1. InGaZnO4 in a low-density amorphous state at 5.53 g/cm³, O atom (neighbours Ga at 1.89 Å (which has 4 O), Ga at 1.90 Å (4 O), Ga at 1.97 Å (4 O); 3.83 Å from the defect) at an O vacancy (charge +2; the missing O was bonded to 2 In and 1 Ga; nearest metals In at 2.5 Å, Ga at 3.0 Å, In at 3.0 Å, Zn at 3.1 Å and In at 3.3 Å): r²SCAN (remark: such values missed their lab check; a learned potential made the glass) ¹⁷O C_Q 5.87 MHz, EFG tensor asymmetry 0.09